DFT results

Within r2SCAN, GaN (P63mc, No. 186) (wurtzite phase, (10-10) biaxial tension, equal in-plane strains, zero stress normal to the plane) is found to have an out-of-plane strain at 12% biaxial strain of -5.7 %.
An In atom (with a share of the trapped electrons; neighbours O at 2.08, 2.12, 2.13 and 2.22 Å; nearest metal In at 2.88 Å; 3.37 Å from the defect) at interstitial H (charge -1; as a hydroxyl; nearest metals In at 2.5 Å, Ga at 2.5 Å, Ga at 2.6 Å, Zn at 2.6 Å and In at 3.1 Å) in reduced-density amorphous InGaZnO4 (ρ = 5.53 g cm⁻³) was studied in r2SCAN (remark: such values missed their lab check, which had only other elements; a learned potential made the glass; metals trap two of the electrons, and in HSE06 such forms are almost never as stable as charge +1; includes a lasting rearrangement of the glass), where its ¹¹⁵In C_Q equals -157 MHz and its ηQ equals 0.53.
Within r2SCAN, the (101)[010] symmetric tilt grain boundary in rutile TiO2 (remark: may depend on the cell's size; a lower structure may exist) is found to have a largest cavity radius, center to nearest nucleus of 1.97 Å.
An ordered monolayer of the amine C4H11N (R-NH2 → RNH2*, R = butyl) on bare monoclinic HfO2(-111) (4.58 molecules per nm², 2 per cell) was studied in rev-vdW-DF2, where its number of gauche defects in the tails equals 0 per cell, its average number of bonds anchoring the adsorbate to the surface equals 1 per molecule and its average distance from the adsorbate's N to the surface Hf atoms it is bonded to equals 2.40 Å.
The reaction H* + H* → H2(g) (recombinative desorption) at neighbouring atoms of two dimers in one row (Si-H and Ge-H) on H-terminated Si0.5Ge0.5(001)-(2×1), pseudomorphically strained to Si (−2.0%) (2.36 nm² simulation cell) was studied in rev-vdW-DF2//r²SCAN+rVV10 (remark: not checked against measurements; one random arrangement of the alloy), where its E_rxn to fully separated products equals 1.93 eV, its reaction energy to the adsorbed products, before desorption equals 1.85 eV and its desorption energy E_des (gaseous product) equals 0.08 eV.
Within HSE06 (partly with r²SCAN force constants) + T-matrix and Boltzmann transport, interstitial H in wurtzite InN (P63mc) (charge +1, no free-carrier scattering, 1e20 defects/cm³) (remark: the same calculation in r2SCAN missed its lab check on dopants that give free carriers; the defect's scattering is probably a little low; from a small supercell, whose images affect the defect strongly; rough, as an atom is too loosely held to be harmonic) is found to have an average phonon-defect scattering rate at 0.5 THz of 0.013 ns⁻¹, an average phonon-defect scattering rate at 1 THz of 0.25 ns⁻¹, an average phonon-defect scattering rate at 1.5 THz of 2.0 ns⁻¹, an average phonon-defect scattering rate at 2 THz of 18 ns⁻¹, an average phonon-defect scattering rate at 3 THz of 45 ns⁻¹ and an average phonon-defect scattering rate at 4 THz of 34 ns⁻¹.
the NiSi(010) slab with one F atom substituted at the Si site 3.3 Å below its Ni/Si-terminated surface (axes chosen so that b < a < c) was studied in RPBE on rescaled rev-vdW-DF2 geometries (remark: the same calculation in rev-vdW-DF2 missed its lab check on pure metals; run without spin, though it may be magnetic), where its E_f(F_Si) vs. HF(g) − 0.5 H2(g) and solid Si equals 2.94 eV and its ΔE_seg (this site minus the equivalent site at 5.0 Å depth) equals -0.02 eV.
Within LAK on r²SCAN geometries, an O atom (bonded to 1 In, 1 Ga and 1 Zn; 3.91 Å from the defect) at an O vacancy holding two H (charge +2; as one H on metal and a hydroxyl; the missing O was bonded to 1 In, 1 Ga and 1 Zn; nearest metals Ga at 2.1 Å, Zn at 2.5 Å, In at 2.7 Å, Zn at 3.3 Å and Ga at 3.5 Å) in amorphous In-Ga-Zn oxide (In:Ga:Zn = 1:3:6) (remark: such values missed their lab check; a learned potential made the glass) is found to have a ¹⁷O quadrupole coupling constant (C_Q) of 5.70 MHz.
the gas-phase dissociative ionization e⁻ + MgH(vinyl) → MgH⁺ + C2H3 + 2 e⁻ was studied in PBE0-D3(BJ)//ωB97X-D3(BJ) (remark: not checked against measurements), where its minimum energy thermochemically required for the reaction at 0 K equals 9.95 eV.
Within harmonic transition-state theory on RPBE//rev-vdW-DF2, cleavage of fluorine from surface-bound SiH2F, with SiH2 and F both staying adsorbed, on Mo5Si3(110) terminated by silicon is found to have a lg(k_fwd/s⁻¹) at 200 °C of -0.8, a lg(k_fwd/s⁻¹) at 300 °C of 1.5, a lg(k_fwd/s⁻¹) at 400 °C of 3.2 and a log10 of the site-normalized backward rate constant in s⁻¹ at unit coverages, 300 °C of 5.9.
a Si-centred dangling bond with mixed Si₂O back-bonding near SiO2 on Si-strained Si0.75Ge0.25(001) (0.7 Å into the Si0.75Ge0.25 from interface 2, total charge 0, reaction: Si-H + HF → Si-F + H2) was studied in HISS + transition-state theory with a kT/h prefactor (remark: one path at one site in one model; an end point may not be fully relaxed; not checked against measurements), where its log10 of the forward rate constant (s⁻¹) from the ZPE-corrected barrier at 125 °C equals -4.0 and its log10 of the forward rate constant (s⁻¹) from the ZPE-corrected barrier at 400 °C equals 3.2.
Within HISS + transition-state theory with r²SCAN prefactors, amorphous indium gallium zinc oxide (In:Ga:Zn = 2:1:1 in atomic ratio) with interstitial hydrogen (mean across sites) (remark: a learned potential made the glass; not checked against measurements) is found to have a log10 of the intersite proton jump rate in Hz at 100 °C, lowest-barrier hop between O sites, charge state +1 of 3.7, a log10 of the intersite proton jump rate in Hz at 250 °C, lowest-barrier hop between O sites, charge state +1 of 6.3 and a log10 of the intersite proton jump rate in Hz at 400 °C, lowest-barrier hop between O sites, charge state +1 of 7.8.
gas-phase InCl3(OH2) fragmenting into InCl2(OH2) and atomic chlorine was studied in PBE0-D3(BJ)//ωB97X-D3(BJ) (remark: not checked against measurements), where its D_0 equals 3.77 eV.
Within HSE06 at r²SCAN's lattice, a N-on-Si antisite in beta-Si3N4 (charge +1, Cs symmetry, local vibrational mode: the only one, mostly of atoms other than the defect's N, in a phonon gap) (remark: its lab check passed, but had no case like this) is found to have a ν_harm of 843 cm⁻¹.
Within rev-vdW-DF2, the reaction SiN(CH3)2* + H* → HN(CH3)2* + Si* on Si/Ti-terminated C54-TiSi2(131) (axes a < b < c) is found to have a breaking N-Si bond distance at the TS of 3.39 Å, a N-H separation at the saddle point for the nascent bond of 1.54 Å, a rigid-slab imaginary frequency at the first-order saddle point, given as a positive number of 1052 cm⁻¹, a q_ads(TS), net Bader charge of -0.57 e and an E_ZPE(TS) − E_ZPE(IS) of -0.07 eV.
Within transition-state theory on optB88-vdW//r²SCAN+rVV10, the reaction [C6H5N]H* + AlMe3 → [C6H5N]AlMe2* + CH4 (AlMe3 = trimethylaluminium) at a full inhibitor layer of aniline (bound by aniline + OH* → C6H6N* + H2O; 4.5 per nm²) on a-Al2O3 with an OH site density of 7.2 sites/nm² (lateral cell area 1.11 nm², under 10 Pa of gas) (remark: not checked against measurements; one patch of a glass that a learned potential made; the slab has a lower form; with estimated vibrations) is found to have a log10 of the net rate per site in s⁻¹ at 150 °C, ignoring competing reactions of -23.1, a log10 of the net rate per site in s⁻¹ at 250 °C, ignoring competing reactions of -19.4 and a log10 of the net rate per site in s⁻¹ at 350 °C, ignoring competing reactions of -16.8.